First-principles data

| Crystal | Space group | Functional | Volume [Å³/atom] |
|---|---|---|---|
| In$_5$P$_4$Sb | Cm | DFT (r2SCAN) | 27.4 |
| LaGa$_2$Al$_4$ | Cmmm | PET-OMAD-S (machine-learned potential) | 18.8 |